Computed values

compound & space group & system & theory & result \\
\hline
rhombohedral FeBiO$_3$ & R3c, No. 161 & (10-14)-oriented surface & r2SCAN & surface energy 0.97 J m-2 \\
BaSe$_3$ & P-42$_1$m, No. 113 & - & the study of doping limits (r2SCAN+rVV10, against HSE06's band edges) & n-type doping limit (E$_{CBM}$ − E$_F$) 0.25 eV; p-type doping limit relative to the valence band maximum -0.40 eV \\